Computed values

| crystal | space group | case | theory | remark | result |
|---|---|---|---|---|---|
| monoclinic ZrO2 | - | (H_{i} + Al_{Zr}) complex, charge 0, C1 symmetry, local vibrational mode: the highest of 2, mainly a stretch of O-H | r²SCAN | - | 1D anharmonic fundamental frequency along this mode 3485 1/cm; anharmonic wavenumber of the first overtone 6804 1/cm; anharmonic v = 0 → 1 transition wavenumber on deuteration (H → D) 2566 1/cm; ν(H)/ν(D) (anharmonic) 1.358; relative anharmonic correction to the harmonic frequency -4.4 % |
| h-BN | P63/mmc | interstitial H, at the measured lattice, charge -1, C3v symmetry, local vibrational mode: the only one, mainly a stretch of B-H | r²SCAN | the neighbours' giving way would lower it by roughly 2% | 1D anharmonic fundamental frequency along this mode 2501 1/cm; anharmonic wavenumber of the first overtone 4956 1/cm; anharmonic v = 0 → 1 transition wavenumber on deuteration (H → D) 1834 1/cm; ν(H)/ν(D) (anharmonic) 1.364; relative anharmonic correction to the harmonic frequency -2.0 % |
| beta-Si3N4 | P63/m | (H_{i} + C_{N}) complex, charge 0, Cs symmetry, local vibrational mode: the highest of 2, mainly a stretch of C-H | r²SCAN | - | 1D anharmonic fundamental frequency along this mode 2806 1/cm; anharmonic wavenumber of the first overtone 5488 1/cm; anharmonic v = 0 → 1 transition wavenumber on deuteration (H → D) 2079 1/cm; ν(H)/ν(D) (anharmonic) 1.350; relative anharmonic correction to the harmonic frequency -4.2 % |
| AlN | - | (H_{i} + Zn_{Al}) complex, charge 0, C3v symmetry, local vibrational mode: the only one, mainly a stretch of N-H | r²SCAN | the neighbours' giving way would lower it by roughly 1% | 1D anharmonic fundamental frequency along this mode 3378 1/cm; anharmonic wavenumber of the first overtone 6660 1/cm; anharmonic v = 0 → 1 transition wavenumber on deuteration (H → D) 2475 1/cm; ν(H)/ν(D) (anharmonic) 1.365; relative anharmonic correction to the harmonic frequency -3.3 % |
| bixbyite In2O3 | Ia-3 | (H_{i} + F_{i}) complex, charge 0, C1 symmetry, local vibrational mode: the highest of 6, mainly a stretch of O-H | r²SCAN | - | 1D anharmonic fundamental frequency along this mode 3251 1/cm; anharmonic wavenumber of the first overtone 6281 1/cm; anharmonic v = 0 → 1 transition wavenumber on deuteration (H → D) 2406 1/cm; ν(H)/ν(D) (anharmonic) 1.351; relative anharmonic correction to the harmonic frequency -6.0 % |
| Ge | - | (H_{i} + Sb_{Ge}) complex, at the measured lattice, charge 0, C3v symmetry, local vibrational mode: the highest of 2, mainly a stretch of Ge-H | r²SCAN | the cell may be too small | 1D anharmonic fundamental frequency along this mode 1643 1/cm; anharmonic wavenumber of the first overtone 3202 1/cm; anharmonic v = 0 → 1 transition wavenumber on deuteration (H → D) 1185 1/cm; ν(H)/ν(D) (anharmonic) 1.387; relative anharmonic correction to the harmonic frequency -5.0 % |
| monoclinic HfO2 | P21/c | C on O's site next to interstitial H, charge +3, at a 3-fold site of O, C1 symmetry, local vibrational mode: the highest of 5, mainly a stretch of C-H | r²SCAN | - | 1D anharmonic fundamental frequency along this mode 3066 1/cm; anharmonic wavenumber of the first overtone 6025 1/cm; anharmonic v = 0 → 1 transition wavenumber on deuteration (H → D) 2266 1/cm; ν(H)/ν(D) (anharmonic) 1.353; relative anharmonic correction to the harmonic frequency -3.4 % |
| 4H-SiC | P63mc | interstitial H next to interstitial H, 4H polytype, charge 0, C3v symmetry, local vibrational mode: the highest of 3, mainly a stretch of H-H | r²SCAN | - | 1D anharmonic fundamental frequency along this mode 3807 1/cm; anharmonic wavenumber of the first overtone 7339 1/cm; anharmonically corrected fundamental band position after exchange of both H for D 2751 1/cm; ν(H)/ν(D) (anharmonic) 1.384; relative anharmonic correction to the harmonic frequency -6.7 % |
| 2H-MoS2 | P63/mmc | (H_{i} + Nb_{Mo}) complex, 2H polytype, at the measured lattice, charge 0, Cs symmetry, local vibrational mode: the highest of 3, mainly a stretch of S-H | r²SCAN | the structure may be metastable in r2SCAN | 1D anharmonic fundamental frequency along this mode 2338 1/cm; anharmonic wavenumber of the first overtone 4516 1/cm; anharmonic v = 0 → 1 transition wavenumber on deuteration (H → D) 1711 1/cm; ν(H)/ν(D) (anharmonic) 1.367; relative anharmonic correction to the harmonic frequency -6.1 % |
| GaAs | - | (H_{i} + C_{As}) complex, charge 0, C3v symmetry, local vibrational mode: the highest of 4, mainly a stretch of C-H | r²SCAN | - | 1D anharmonic fundamental frequency along this mode 2636 1/cm; anharmonic wavenumber of the first overtone 5114 1/cm; anharmonic v = 0 → 1 transition wavenumber on deuteration (H → D) 1964 1/cm; ν(H)/ν(D) (anharmonic) 1.342; relative anharmonic correction to the harmonic frequency -5.8 % |
| ordered Hf0.5Zr0.5O2 | Pc | (H_{i} + Si_{Hf}) complex, polar orthorhombic phase, Hf and Zr in alternate (001) planes, charge -1, C1 symmetry, local vibrational mode: the highest of 6, mainly a stretch of Si-H | r²SCAN | - | 1D anharmonic fundamental frequency along this mode 2665 1/cm; anharmonic wavenumber of the first overtone 5269 1/cm; anharmonic v = 0 → 1 transition wavenumber on deuteration (H → D) 1928 1/cm; ν(H)/ν(D) (anharmonic) 1.382; relative anharmonic correction to the harmonic frequency -2.2 % |
| Si | - | (H_{i} + Fe_{i}) complex, charge +1, Cs symmetry, local vibrational mode: the highest of 2, mainly a stretch of Si-H | r²SCAN | the neighbours' giving way would lower it by roughly 3% | 1D anharmonic fundamental frequency along this mode 1323 1/cm; anharmonic wavenumber of the first overtone 2569 1/cm; anharmonic v = 0 → 1 transition wavenumber on deuteration (H → D) 963 1/cm; ν(H)/ν(D) (anharmonic) 1.374; relative anharmonic correction to the harmonic frequency -5.5 % |
| ZnO | - | (H_{i} + Sn_{Zn}) complex, charge +1, Cs symmetry, local vibrational mode: the highest of 4, mainly a stretch of O-H | r²SCAN | - | 1D anharmonic fundamental frequency along this mode 3357 1/cm; anharmonic wavenumber of the first overtone 6512 1/cm; anharmonic v = 0 → 1 transition wavenumber on deuteration (H → D) 2478 1/cm; ν(H)/ν(D) (anharmonic) 1.355; relative anharmonic correction to the harmonic frequency -5.4 % |
| GaP | - | (H_{i} + Cd_{Ga}) complex, charge 0, C3v symmetry, local vibrational mode: the highest of 4, mainly a stretch of P-H | r²SCAN | the neighbours' giving way would lower it by roughly 2% | 1D anharmonic fundamental frequency along this mode 2496 1/cm; anharmonic wavenumber of the first overtone 4967 1/cm; anharmonic v = 0 → 1 transition wavenumber on deuteration (H → D) 1794 1/cm; ν(H)/ν(D) (anharmonic) 1.391; relative anharmonic correction to the harmonic frequency -1.6 % |
| anatase (TiO2) | - | H_{i}, charge +1, Cs symmetry, local vibrational mode: the highest of 2, mainly a stretch of O-H | r²SCAN | - | 1D anharmonic fundamental frequency along this mode 3389 1/cm; anharmonic wavenumber of the first overtone 6587 1/cm; anharmonic v = 0 → 1 transition wavenumber on deuteration (H → D) 2502 1/cm; ν(H)/ν(D) (anharmonic) 1.355; relative anharmonic correction to the harmonic frequency -5.1 % |
| sinoite (Si2N2O) | - | (H_{i} + Va_{O}) complex, charge -1, C1 symmetry, local vibrational mode: the highest of 2, mainly a stretch of Si-H | r²SCAN | the neighbours' giving way would lower it by roughly 2% | 1D anharmonic fundamental frequency along this mode 1813 1/cm; anharmonic wavenumber of the first overtone 3581 1/cm; anharmonic v = 0 → 1 transition wavenumber on deuteration (H → D) 1310 1/cm; ν(H)/ν(D) (anharmonic) 1.384; relative anharmonic correction to the harmonic frequency -2.7 % |
| GaN | - | (H_{i} + Va_{Ga}) complex, charge -2, Cs symmetry, local vibrational mode: the highest of 4, mainly a stretch of N-H | r²SCAN | - | 1D anharmonic fundamental frequency along this mode 3063 1/cm; anharmonic wavenumber of the first overtone 5942 1/cm; anharmonic v = 0 → 1 transition wavenumber on deuteration (H → D) 2274 1/cm; ν(H)/ν(D) (anharmonic) 1.347; relative anharmonic correction to the harmonic frequency -5.4 % |
| rutile SnO2 | - | (H_{i} + Va_{Sn}) complex, charge -3, C1 but nearly Cs symmetry, local vibrational mode: the highest of 3 found about its light atoms, mainly a stretch of O-H | r²SCAN | further local modes may be missing | 1D anharmonic fundamental frequency along this mode 3313 1/cm; anharmonic wavenumber of the first overtone 6435 1/cm; anharmonic v = 0 → 1 transition wavenumber on deuteration (H → D) 2450 1/cm; ν(H)/ν(D) (anharmonic) 1.353; relative anharmonic correction to the harmonic frequency -5.3 % |